First-principles data

We ran PBEsol on HSE06 geometries on Si on Al's site next to Zn on Al's site in α-Al2O3 (R-3c) (charge -1, spin 1/2, about C1 symmetry, nucleus: O with 3 Al at 1.80 to 1.92 Å, 2.32 Å from the atom with the most spin) (remark: this charge is never the stable one) and found that its ¹⁷O isotropic hyperfine coupling constant is -91.5 MHz, its axial component of the ¹⁷O hyperfine tensor, (A∥ − A$_{iso}$)/2 is -10.1 MHz, its nuclear quadrupole coupling constant of ¹⁷O is 2.36 MHz and its Voronoi spin population of the atom is 0.079 electrons.
When the S–vacancy complex (S$_{\mathrm{O}}$–V$_{\mathrm{Hf}}$) in m-HfO$_2$ (charge -1, spin 1/2, on the O site with 3 Hf at a mean 2.08 Å, about C1 symmetry, nucleus: O with 2 Hf at 1.96 to 1.98 Å, 2.37 Å from the atom with the most spin) is calculated with HSE06 (remark: this charge is never the stable one), the ¹⁷O isotropic hyperfine coupling constant is -77.7 MHz, the axial component of the ¹⁷O hyperfine tensor, (A∥ − A$_{iso}$)/2 is -30.0 MHz, the nuclear quadrupole coupling constant of ¹⁷O is -1.93 MHz, the quadrupolar asymmetry parameter η$_Q$ is 0.35, the Voronoi spin population of the atom is 0.184 electrons and the atomic s spin population ρ$_s$ (PAW sphere) is 0.010 electrons.
When the Cl–N complex (Cl$_{\mathrm{O}}$–N$_{\mathrm{O}}$) in monoclinic ZrO$_2$ (P2$_1$/c, monoclinic) (charge -1, spin 1/2, on the O site with 4 Zr at a mean 2.21 Å and the O site with 3 Zr at a mean 2.09 Å, about C1 symmetry, nucleus: O with 4 Zr at 2.15 to 2.28 Å, 3.75 Å from the atom with the most spin) is calculated with r2SCAN on HSE06 geometries (remark: in a test radical the isotropic part was over 25% off the all-electron value), the ¹⁷O isotropic hyperfine coupling constant is -2.53 MHz and the axial component of the ¹⁷O hyperfine tensor, (A∥ − A$_{iso}$)/2 is -2.47 MHz.
We ran HSE06 on Mo on the Zn site in wurtzite ZnO (charge +3, spin 1/2, about Cs symmetry, nucleus: O with 4 Zn at 1.94 to 1.98 Å, 4.02 Å from the atom with the most spin, mean of 2 alike) and found that its ¹⁷O isotropic hyperfine coupling constant is -2.27 MHz, its axial component of the ¹⁷O hyperfine tensor, (A∥ − A$_{iso}$)/2 is -0.52 MHz, its Voronoi spin population of the atom is 0.002 electrons and its local p-channel spin population (PAW-sphere projection) is 0.002 electrons.
We ran r2SCAN on HSE06 geometries on La on Hf's site next to Si on Hf's site in HfZrO4 (Pc) (polar orthorhombic phase, Hf and Zr in alternate (001) planes, charge 0, spin 1/2, about C1 symmetry, nucleus: O with 1 Si at 1.69 Å, 1 Zr at 2.26 Å and 1 La at 2.61 Å, 2.09 Å from the atom with the most spin) (remark: a lower, rearranged state exists; in a test radical the isotropic part was over 25% off the all-electron value) and found that its ¹⁷O isotropic hyperfine coupling constant is -92.7 MHz and its axial component of the ¹⁷O hyperfine tensor, (A∥ − A$_{iso}$)/2 is -51.8 MHz.
When Al on La's site next to Al on La's site in hexagonal La2O3 (P-3m1) (charge +1, spin 1/2, about C1 symmetry, nucleus: O with 5 La at 2.74 to 2.81 Å and 6 O at 2.96 to 3.14 Å, with the most spin) is calculated with PBEsol on HSE06 geometries, the ¹⁷O isotropic hyperfine coupling constant is -21.0 MHz, the axial component of the ¹⁷O hyperfine tensor, (A∥ − A$_{iso}$)/2 is -85.2 MHz, the nuclear quadrupole coupling constant of ¹⁷O is -10.2 MHz and the Voronoi spin population of the atom is 0.611 electrons.
We ran DD-PBE0 on HSE06 geometries on the N–P complex (N$_{\mathrm{O}}$–P$_{\mathrm{Si}}$) in tetragonal HfSiO$_4$ (I4$_1$/amd, tetragonal) (charge -1, spin 1/2, about C1 symmetry, nucleus: O with 1 P at 1.55 Å and 2 Hf at 2.24 Å, 2.24 Å from the atom with the most spin) (remark: this charge is never the stable one) and found that its ¹⁷O isotropic hyperfine coupling constant is 7.70 MHz, its axial component of the ¹⁷O hyperfine tensor, (A∥ − A$_{iso}$)/2 is -1.17 MHz, its nuclear quadrupole coupling constant of ¹⁷O is -5.30 MHz and its Voronoi spin population of the atom is 0.045 electrons.
We ran PBEsol on HSE06 geometries on the Ti–vacancy complex (Ti$_{\mathrm{Mg}}$–V$_{\mathrm{Mg}}$) in cubic MgO (Fm$\bar{3}$m, cubic) (charge +1, spin 1/2, about Cs symmetry, nucleus: O with 5 Mg at 2.12 to 2.23 Å, with the most spin) (remark: HSE06, which gave the structure, may spread the hole too far) and found that its ¹⁷O isotropic hyperfine coupling constant is -22.4 MHz, its axial component of the ¹⁷O hyperfine tensor, (A∥ − A$_{iso}$)/2 is -66.9 MHz, its nuclear quadrupole coupling constant of ¹⁷O is -7.76 MHz and its Voronoi spin population of the atom is 0.458 electrons.
We ran r2SCAN on HSE06 geometries on Mo on Sn's site in rutile SnO2 (P42/mnm) (charge +1, spin 1/2, about D2h symmetry, nucleus: O with 3 Sn at 2.06 to 2.07 Å, 4.97 Å from the atom with the most spin, mean of 4 alike) (remark: in a test radical the isotropic part was over 25% off the all-electron value) and found that its ¹⁷O isotropic hyperfine coupling constant is -1.34 MHz and its axial component of the ¹⁷O hyperfine tensor, (A∥ − A$_{iso}$)/2 is -0.31 MHz.
When an O vacancy in zircon (ZrSiO$_4$) (charge +1, spin 1/2, about Cs symmetry, nucleus: O with 1 Si at 1.61 Å and 2 Zr at 2.23 to 2.24 Å, 1.61 Å from the atom with the most spin) is calculated with DD-PBE0 on HSE06 geometries (remark: this charge is never the stable one), the ¹⁷O isotropic hyperfine coupling constant is -49.9 MHz, the axial component of the ¹⁷O hyperfine tensor, (A∥ − A$_{iso}$)/2 is -13.6 MHz, the nuclear quadrupole coupling constant of ¹⁷O is 3.56 MHz and the Voronoi spin population of the atom is 0.085 electrons.
When Cu on the Y site in cubic Y$_2$O$_3$ (Ia$\bar{3}$, cubic) (charge +2, spin 1, on the Y site with 6 O at a mean 2.28 Å, about C1 symmetry, nucleus: O with 1 Cu at 1.88 Å and 3 Y at 2.29 to 2.40 Å, 3.05 Å from the atom with the most spin) is calculated with DD-PBE0 on HSE06 geometries (remark: a lower, rearranged state exists), the ¹⁷O isotropic hyperfine coupling constant is -1.15 MHz, the axial component of the ¹⁷O hyperfine tensor, (A∥ − A$_{iso}$)/2 is -2.07 MHz, the nuclear quadrupole coupling constant of ¹⁷O is -7.10 MHz and the Voronoi spin population of the atom is 0.021 electrons.
When the In–vacancy complex (In$_{\mathrm{Ga}}$–V$_{\mathrm{Ga}}$) in beta-Ga$_2$O$_3$ (C2/m, monoclinic) (charge -1, spin 1, on the Ga site with 4 O at a mean 1.84 Å and the Ga site with 6 O at a mean 2.00 Å, about Cs symmetry, nucleus: O with 2 Ga at 1.97 to 1.98 Å, 7.45 Å from the atom with the most spin) is calculated with DD-PBE0 on HSE06 geometries, the ¹⁷O isotropic hyperfine coupling constant is -24.7 MHz, the axial component of the ¹⁷O hyperfine tensor, (A∥ − A$_{iso}$)/2 is -67.9 MHz, the nuclear quadrupole coupling constant of ¹⁷O is -14.7 MHz and the Voronoi spin population of the atom is 0.933 electrons.
When Fe on the Ge site in rutile GeO$_2$ (charge 0, spin 1, about D2h symmetry, nucleus: O with 1 Fe at 1.88 Å and 2 Ge at 1.89 Å, 1.88 Å from the atom with the most spin, mean of 2 alike) is calculated with HSE06, the ¹⁷O isotropic hyperfine coupling constant is 1.03 MHz, the axial component of the ¹⁷O hyperfine tensor, (A∥ − A$_{iso}$)/2 is -3.70 MHz, the nuclear quadrupole coupling constant of ¹⁷O is 8.40 MHz, the quadrupolar asymmetry parameter η$_Q$ is 0.33, the Voronoi spin population of the atom is 0.012 electrons and the local p-channel spin population (PAW-sphere projection) is 0.004 electrons.
We ran DD-PBE0 on HSE06 geometries on Re on the Ti site in antiferrodistortive TiSrO$_3$ (charge 0, spin 3/2, about C4h symmetry, nucleus: O with 2 Ti at 1.93 to 1.98 Å and 3 Sr at 2.75 to 2.76 Å, 4.38 Å from the atom with the most spin, mean of 24 alike) (remark: some of the distortion may be the host's own) and found that its ¹⁷O isotropic hyperfine coupling constant is -0.08 MHz, its axial component of the ¹⁷O hyperfine tensor, (A∥ − A$_{iso}$)/2 is -0.20 MHz, its nuclear quadrupole coupling constant of ¹⁷O is -1.00 MHz and its Voronoi spin population of the atom is 0.003 electrons.
We ran DD-PBE0 on HSE06 geometries on the Ga–Ge complex (Ga$_{\mathrm{Si}}$–Ge$_{\mathrm{Si}}$) in α-quartz SiO$_2$ (P3$_2$21, trigonal) (charge +1, spin 1, about C1 symmetry, nucleus: O with 2 Si at 1.59 to 1.64 Å, 4.09 Å from the atom with the most spin) and found that its ¹⁷O isotropic hyperfine coupling constant is -6.62 MHz, its axial component of the ¹⁷O hyperfine tensor, (A∥ − A$_{iso}$)/2 is -5.20 MHz, its nuclear quadrupole coupling constant of ¹⁷O is -5.02 MHz and its Voronoi spin population of the atom is 0.052 electrons.
We ran HSE06 on Tc on the Ti site in rutile (TiO$_2$) (charge +1, spin 1, about C2 symmetry, nucleus: O with 1 Tc at 1.90 Å and 2 Ti at 2.03 to 2.07 Å, 1.9 Å from the atom with the most spin, mean of 2 alike) and found that its ¹⁷O isotropic hyperfine coupling constant is 1.04 MHz, its axial component of the ¹⁷O hyperfine tensor, (A∥ − A$_{iso}$)/2 is -6.19 MHz, its nuclear quadrupole coupling constant of ¹⁷O is -1.79 MHz, its quadrupolar asymmetry parameter η$_Q$ is 0.29, its Voronoi spin population of the atom is 0.035 electrons and its local p-channel spin population (PAW-sphere projection) is 0.010 electrons.